Computed values

Q: What does r2SCAN meta-GGA give for ErNi₄As₂ (#136)?
A: The shear modulus is 70 GPa and the Young's modulus of elasticity is 183 GPa.

Task: estimate the r²SCAN+rVV10 result for sodium orthovanadate (Na₃VO₄) (#31).
Answer: shear modulus 16 GPa and Young's modulus of elasticity 45 GPa